rev-vdW-DF2 predicts that the band of the symmetric Si-C stretch of CH3 bonded to Si (mixed with the symmetric Si-O stretch of O bonded to two Si; one mode per cell) at the reacting site before the step O-SiMe3* + MoO2Cl2 → O-MoO2Cl* + SiMe3Cl (earlier: SiMe3(NMe2) binds at O-H and loses NMe2 as HNMe2) on α-cristobalite SiO2(101) slab bearing 4.9 single silanols (≡Si-OH) per square nanometer of surface (slab model with a cell area of 1.6 nm²) (remark: not checked against measurements; less sure, as it couples to atoms that were held) has an infrared intensity (per cell, field normal to the surface) of 4.5 km/mol.